First-principles data

Calculations on monoclinic Pd<sub>2</sub>Sn<sub>2</sub>SeS<sub>5</sub> (space group Cm) with rVV10 yield an effective mass of electrons of 0.35 m0. With EV93, we obtain for orthorhombic Be<sub>2</sub>Hg<sub>2</sub>STe<sub>3</sub> (space group Pmm2) an effective mass of electrons of 0.11 m0. With r2SCAN+rVV10, we obtain for cubic Y<sub>3</sub>LuNi<sub>4</sub>Sb<sub>4</sub> (space group P-43m) an effective mass of electrons of 0.73 m0. With r2SCAN+rVV10, we obtain for HgGa2Se2Te2 (space group C2) an effective mass of electrons of 0.18 m0. With r2SCAN+D3(BJ)-ATM, we obtain for monoclinic Rh<sub>4</sub>As<sub>4</sub>SO<sub>3</sub> (space group Cm) an effective mass of electrons of 0.71 m0. With DFT (PBEsol), we obtain for rhombohedral Sn<sub>3</sub>AsO<sub>4</sub>F<sub>3</sub> (space group R3) an effective mass of electrons of 0.99 m0. Calculations on ZrSn2C3 (space group Imm2) with DFT (PBEsol) yield an effective mass of electrons of 0.33 m0. Calculations on tetragonal K<sub>2</sub>CdGeSe<sub>4</sub> (space group I-4) with rev-vdW-DF2 yield an effective mass of electrons of 0.26 m0. Calculations on trigonal CaAl<sub>2</sub>Ge<sub>2</sub>O<sub>8</sub> (space group P-3) with DFT (r2SCAN) yield an effective mass of electrons of 0.44 m0. Calculations on cubic SrThF<sub>6</sub> (space group Fm-3m) with r2SCAN+D3(BJ) yield an effective mass of electrons of 0.67 m0. Calculations on hexagonal CsNaY<sub>2</sub>Se<sub>4</sub> (space group P-6m2) with DFT (r2SCAN) yield an effective mass of electrons of 0.51 m0. Calculations on Rb₄H₄TeSSe₂ (space group Cm) with hybrid DFT (HSE06) yield an effective mass of electrons of 0.36 m0. Calculations on AgSeO3 (space group P21/m) with HSEsol yield an effective mass of electrons of 1.12 m0. With DFT (PBEsol), we obtain for Al2TeS2 (space group Cc) an effective mass of electrons of 0.40 m0. With DFT (PBEsol), we obtain for rhombohedral CdTlAs<sub>3</sub>O<sub>6</sub> (space group R3) an effective mass of electrons of 0.87 m0. Calculations on Mg2HgZn2Se5 (space group I-4m2) with DFT (r2SCAN) yield an effective mass of electrons of 0.15 m0.